Computed values

HfZrSnSe6 [R3], sheet, 1 layer; r2SCAN+D3(BJ); cleavage energy: 0.31 J/m²
Sb3Se4 [R-3m], sheet, 2 layers; DFT (LDA); cleavage energy: 0.33 J/m²
trigonal MnTe2 [P-3m1, No. 164], two-dimensional (2D) nanosheet, 1 layer; DFT (LDA); cleavage energy: 0.31 J/m²
2H-TaS2 [P63/mmc, No. 194], two-dimensional (2D) nanosheet, 2 layers; r2SCAN+D3(BJ); cleavage energy: 0.45 J/m²
Pt2S3Se [P2/m], sheet, 1 layer; rVV10; cleavage energy: 0.47 J/m²
monoclinic Pt3SeS5 [Cm, No. 8], two-dimensional (2D) nanosheet, 2 layers; HSE06+D3; cleavage energy: 0.37 J/m²
HfTaNb2S8 [C2/m], sheet, 1 layer; rVV10; cleavage energy: 0.46 J/m²
monoclinic Sb2AsS2 [C2/m, No. 12], two-dimensional (2D) nanosheet, 3 layers; HSE06+D3; cleavage energy: 0.44 J/m²
Nb2W2O11 [R-3m], sheet, 1 layer; r2SCAN+D3(BJ); cleavage energy: 0.58 J/m²
monoclinic HfCu2Se3 [P21/m, No. 11], two-dimensional (2D) nanosheet, 1 layer; r2SCAN+D3(BJ)-ATM; cleavage energy: 0.29 J/m²
Nb2WMo2S10 [Cm], sheet, 2 layers; r2SCAN+D3(BJ)-ATM; cleavage energy: 0.37 J/m²
trigonal SiTe [P-3m1, No. 164], two-dimensional (2D) nanosheet, 1 layer; rVV10; cleavage energy: 0.38 J/m²
monoclinic Mo2Ti2NbS10 [Cm, No. 8], two-dimensional (2D) nanosheet, 1 layer; rVV10; cleavage energy: 0.47 J/m²
monoclinic RhBr3 [C2/m, No. 12], two-dimensional (2D) nanosheet, 4 layers; PET-MAD-S 1.6+D3(BJ) (machine-learned potential); cleavage energy: 0.28 J/m²
monoclinic MoWS2Te2 [P2/m, No. 10], two-dimensional (2D) nanosheet, 3 layers; HSE06+D3; cleavage energy: 0.39 J/m²
hexagonal GeI2 [P63mc, No. 186], two-dimensional (2D) nanosheet, 2 layers; r2SCAN+rVV10; cleavage energy: 0.23 J/m²